DFT results

Within r2SCAN+SOC, rhombohedral ordered Ga₀.₄Al₀.₆ [R3̄m] is found to have a D(E) averaged from about 0.2 eV below to about 0.2 eV above E_F of 0.356 states/eV per atom. The (110) surface plane of tetragonal NbNi₂Al₃ [P4/mmm] (4.0 Å film) was studied in DFT-r2SCAN, where its electron work function equals 4.44 eV. Within r2SCAN+SOC, the (101̄0) surface plane of hexagonal CaY₂Ag₆ [P6/mmm] (21.0 Å film) is found to have an electron work function of 3.76 eV. Within SOGGA, a neutral Nb vacancy (site 3 of 5) in TaNb14Rh [P4/mmm] (32-atom cell, from the pure elements) (remark: doubtful: it includes the strain energy of another functional's geometry) is found to have a defect formation enthalpy ΔH_f of 3.64 eV. Within DFT-r2SCAN, tetragonal Ca₂BeN₂ [I4/mmm] is found to have a formation energy per atom of -1.18 eV per atom. The (110) surface plane of tetragonal CuAu₅Sn₄ [I4] (11.8 Å film) was studied in r2SCAN+SOC (remark: doubtful: it includes the strain energy of another functional's geometry), where its surface energy per unit area equals 0.54 J/m^2. Y2CoAl [P4/mmm] was studied in DFT-r2SCAN, where its formation energy per atom equals -0.33 eV per atom. Within DFT-HSE06, the (110) surface plane of tetragonal MoRh [P4/mmm] (5.8 Å film) is found to have a theoretical E_gap of 0.00 eV. Measurements on bulk MoRh (phase not stated) find a band gap of 0 eV (a metal, no gap). Within HSE06@PBE, monoclinic ZrSnGe₂Si₄O₁₆ [Cm] is found to have a theoretical E_gap of 4.55 eV. Within r2SCAN+rVV10, the (100) surface plane of tetragonal ZrCoGe [P4/nmm] (13.3 Å film) is found to have a D(E) averaged from about 0.2 eV below to about 0.2 eV above E_F of 0.686 states/eV per atom. triclinic Rb₆Ag₃Cr₃Se₂Cl₁₆ [P1] (close pair) was studied in HISS, where its theoretical largest gap near E_F equals 1.787 eV, its theoretical HOMO-LUMO energy gap ΔE_HL equals 1.787 eV, its total spin moment per cell equals 9 Bohr magnetons and its largest atomic spin magnetic moment equals 3.052 Bohr magnetons. Within DFT-r2SCAN, the point defect Zn(Cu) (site 1 of 3) in tetragonal Ag₅Cu₃ [P4mm] (1 in 12) is found to have a cell length a of 2.878 Å, a lattice constant c of 14.66 Å, a mean dopant–neighbour distance over the 13 closest atoms of 2.731 Å and a relative change in volume per atom of 0.421 %. tetragonal InAl₅ [P4/mmm] was studied in DFT-PBEsol (remark: without LO-TO splitting), where its highest phonon wavenumber at q = 0 (without LO–TO splitting) equals 309 cm^-1. The (101̄0) surface plane of trigonal LaScPt₂Ge₂ [P3̄m1] (15.1 Å film) was studied in DFT-PBEsol, where its electron work function equals 4.71 eV. Within r2SCAN+D3(BJ), the (101̄0) surface plane of rhombohedral Sc₄RhPd₂Ag [R3̄m] (5.3 Å film) is found to have an electron work function of 3.38 eV. Within DFT (LDA), orthorhombic MoSeTe [Imm2] (remark: doubtful: it includes the strain energy of another functional's geometry) is found to have a formation energy per atom of -0.49 eV per atom.